DFT results

Calculations on Sb incorporated on the Bi sublattice (site 1 of 2) in a sheet of ordered Sn0.5Ge0.5Bi2Te4 (25% Sb-doped) with r²SCAN yield a CBM depth below vacuum of 4.20 eV.